{"compound": "Sb_Ni in a-Ni₅₀Zr₅₀", "system": "mean of the per-site values", "method": "PBEsol on r2SCAN geometries", "remark": "not checked against measurements; a learned potential made the glass; only 1 site gave a value; sites were chosen for an easy hop of the host's atom", "binding energy to a neighbouring Ni vacancy (positive if they attract) [eV]": -0.12, "barrier to hop into a neighbouring Ni vacancy [eV]": 0.68}
{"compound": "V on Ru's site in amorphous Ru70Ta30", "system": "mean over sites", "method": "r²SCAN", "remark": "this method missed its lab check; a learned potential made the glass; sites were chosen for an easy hop of the host's atom", "activation energy of the vacancy hop relative to Ru's own (barrier difference less binding) [eV]": -0.30}
{"compound": "reaction Si2H6* → SiH3SiH2* + H* on Si-terminated IrSi(011) (axes b < a < c) precovered with 2.5 CH2CHCH2 per nm²", "system": "surface cell area 1.57 nm²", "method": "harmonic transition-state theory on rev-vdW-DF2", "remark": "this method missed its lab check on clean surfaces' barriers; it may split as it lands; the saddle has no imaginary mode on a rigid slab; the saddle is mainly another motion than the bond's breaking", "log10 of the forward rate constant in s⁻¹ (200 °C)": 9.8, "log10 of the forward rate constant in s⁻¹ (300 °C)": 10.1, "log10 of the forward rate constant in s⁻¹ (400 °C)": 10.3}
{"compound": "reaction MoO₂I₂ + HN(CH₃)₂ → MoO₂(N(CH₃)₂)I + HI in the gas phase", "method": "transition-state theory with Eckart tunneling on r2SCAN-D4//ωB97X-D3(BJ)", "remark": "the same calculation in ωB97M-V missed its lab check on rates", "log10 of the rate constant in cm³ molecule⁻¹ s⁻¹ (100 °C, high-pressure limit)": -16.6, "log10 of the rate constant in cm³ molecule⁻¹ s⁻¹ (200 °C, high-pressure limit)": -16.2, "log10 of the rate constant in cm³ molecule⁻¹ s⁻¹ (300 °C, high-pressure limit)": -15.8, "log10 of the rate constant in cm³ molecule⁻¹ s⁻¹ (400 °C, high-pressure limit)": -15.6}
{"compound": "germanium–chlorine bond cleavage in Ge(OH)₃-Cl by HCl under aqueous conditions", "system": "3 more waters included explicitly, 1 mol dm⁻³ etchant with its components already associated, proceeds associatively", "method": "PBE0-D3(BJ)/SMD//B3LYP-D4", "remark": "this method missed its lab check", "Gibbs energy of the reactant complex relative to the separated reactants (25 °C) [kJ/mol]": 10.4, "Gibbs energy of the intermediate relative to the separated reactants (adduct, 25 °C) [kJ/mol]": 23.7, "Gibbs energy of the product complex relative to the separated reactants (25 °C) [kJ/mol]": 10.0}
{"compound": "Nb adatom on Ta(110)", "system": "before reaction with the surface", "method": "GGA-PBEsol", "remark": "the same calculation in r2SCAN+rVV10 missed its lab check; the program warned about an electronic state", "binding energy against the free atom (positive if bound) [eV]": 6.50}
{"compound": "reaction NiCp(NO)* → Ni(cyclo[CCHCHCHCH])(NO)* + H* on Ni/Si-terminated NiSi(111) precovered with 5.2 CH3 per nm²", "system": "surface cell area 1.16 nm²", "method": "RPBE//rev-vdW-DF2", "remark": "the barrier may be too high, as the path starts above the reactants' lowest state; the layer rearranges into a higher form than its reference, and a lower one may exist", "energy of the transition state relative to the gas-phase reactant [eV]": 3.23, "energy of the transition state less that on the clean surface, both relative to the gas [eV]": 2.63}
{"compound": "alpha-aluminum oxide", "system": "defect pair of a substitutional Ge impurity at the Al site and a substitutional Ge impurity at the Al site, global-minimum configuration found for each charge state", "method": "DD-r2SCAN", "remark": "the pair may not be bound; not checked against measurements", "relaxation volume (charge +2, Fermi level at the valence band top) [Å³]": 3.4, "relaxation volume (charge +2, Fermi level at the conduction band bottom) [Å³]": 19.5, "slope of the formation energy with tensile biaxial strain in the (001) plane (charge +2, Fermi level at the valence band top) [meV/%]": 72, "slope of the formation energy with tensile strain under uniaxial stress along [100] (charge +2, Fermi level at the valence band top, minimum over orientations) [meV/%]": 25, "slope of the formation energy with tensile strain under uniaxial stress along [100] (charge +2, Fermi level at the valence band top, maximum over orientations) [meV/%]": 26}
{"compound": "a-Si₃N₄ with 4.3 F/nm² and 4.3 NH/nm²", "system": "surface N atom (bonded to H and 2 Si, and to Al of the adsorbate; 0.8 Å below the adsorbate-free surface's top heavy atom) beside intact adsorbed AlCl3, surface concentration Γ = 0.86 nm⁻²", "method": "PBEsol ΔSCF on r2SCAN+rVV10 geometries", "remark": "its lab check passed, but had no case like this; one small patch, and a learned potential made the glass; the surface is metastable, as it has a lower form", "core-level N 1s binding energy (from the vacuum level of the adsorbate-free surface, calibrated to one measured line) [eV]": 403.97, "core-level N 1s binding-energy shift (relative to the substrate's own line) [eV]": 1.03}
{"compound": "gas-phase reaction RuOF₄ + CH₃OH → RuO(CH₃O)F₃ + HF", "method": "transition-state theory with Eckart tunneling on ωB97M-V//ωB97X-D3(BJ)", "remark": "this method missed its lab check on rates; overstated, as the saddle lies below the reactants", "log10 of the rate constant in cm³ molecule⁻¹ s⁻¹ (100 °C, high-pressure limit)": -13.6, "log10 of the rate constant in cm³ molecule⁻¹ s⁻¹ (200 °C, high-pressure limit)": -13.7, "log10 of the rate constant in cm³ molecule⁻¹ s⁻¹ (300 °C, high-pressure limit)": -13.8, "log10 of the rate constant in cm³ molecule⁻¹ s⁻¹ (400 °C, high-pressure limit)": -13.7}
{"compound": "fluorine-passivated Si(100)-2×1 surface with one fluorine atom on each dimer atom", "system": "etch step (*Si)2(*SiF)SiF + F2(g) → (*Si)(*SiF)SiF2 + *SiF (F2 breaking the Si-Si back bond; biaxially strained by -2%), 1.14 nm² surface cell", "method": "r2SCAN+rVV10", "remark": "its k-points omit Γ, so the gap may be too wide", "highest occupied level of the slab (before the step, relative to vacuum) [eV]": -6.60, "lowest unoccupied level of the slab (before the step, relative to vacuum) [eV]": -5.20, "highest occupied level of the slab (after the step, with any gaseous product gone, relative to vacuum) [eV]": -6.74, "lowest unoccupied level of the slab (after the step, with any gaseous product gone, relative to vacuum) [eV]": -5.30}
{"compound": "one Cl atom replacing one O atom in a-InGaZnO₄ at a reduced density of 4.75 g/cm³", "system": "O site with Ga–O = 1.82 Å and In–O = 2.06, 2.11 Å before defect formation", "method": "HSE06 (relaxed in HSE06)", "remark": "a learned potential made the glass; not checked against measurements; one site in one model; a lower form of another sort isn't counted", "Fermi level, counted upwards from the conduction band minimum, at which the ion takes two electrons and parts into a neutral O vacancy and a distant ion (charge +1) [eV]": -0.44}